First-principles data

[LAK on r2SCAN geometries] amorphous InGaZnO4, O atom (bonded to 1 In, 1 Ga and 1 Zn; 3.39 Å from the defect) at an O vacancy holding one H (charge -1; as H on metal; the missing O was bonded to 3 In and 1 Ga; nearest metals Ga at 1.5 Å, Zn at 1.9 Å, Ga at 2.2 Å, Zn at 3.2 Å and Ga at 3.3 Å) (remark: such values missed their lab check; a learned potential made the glass; metals trap two of the electrons, and in HSE06 such forms are almost never as stable as charge +1): ¹⁷O quadrupolar coupling constant C_Q = 3.95 MHz